DFT results

[r²SCAN+rVV10//rev-vdW-DF2] the reaction CF3CHO* → CF3CO* + H* on Ir(111) precovered with 2.9 I per nm², 1.03 nm² cell (remark: the same calculation in rev-vdW-DF2 missed its lab check on clean surfaces' barriers; any barrier to entering the layer is left out; only an estimate, as no saddle converged): transition-state energy relative to the gas-phase reactant = -1.47 eV
[RPBE//rev-vdW-DF2] MoF5* → MoF4* + F* on Mo(110) precovered with 10.7 CO/nm², simulation cell of 1.12 nm² in the surface plane (remark: any barrier to entering the layer is left out): transition-state energy relative to the gas-phase reactant = 0.92 eV
[optB88-vdW//rev-vdW-DF2] (CH3)2NNH2(a) → CH3N(CH2)NH2(a) + H(a) on Ru(0001) precovered with 1.3 2,3-dimethylbutadiene/nm², 1.59 nm² cell, dmbd: 2,3-dimethylbutadiene (remark: the same calculation in rev-vdW-DF2 missed its lab check on clean surfaces' barriers; any barrier to entering the layer is left out): transition-state energy relative to the gas-phase reactant = -0.78 eV
[optB88-vdW//rev-vdW-DF2] CH3OH* → CH3O* + H* on Rh(211) precovered with 2.8 CH2CHCH2/nm², simulation cell of 1.07 nm² in the surface plane (remark: the same calculation in rev-vdW-DF2 missed its lab check on clean surfaces' barriers; any barrier to entering the layer is left out): transition-state energy relative to the gas-phase reactant = 0.04 eV
[r²SCAN+rVV10//rev-vdW-DF2] the reaction Al(CH3CH(CH2)CH3)3* → Al(CH3CH(CH2)CH3)2* + CH3CH(CH2)CH3* on Al-terminated RuAl(100) precovered with 1.9 (EtCp) per nm², 1.61 nm² cell (remark: the same calculation in rev-vdW-DF2 missed its lab check on clean surfaces' barriers; counts from the reactant's rearranged layer; the top may be too high, as its layer is in a higher form than the reactant's; the search may have missed a lower arrangement of the layer; any barrier to entering the layer is left out): transition-state energy relative to the gas-phase reactant = 0.13 eV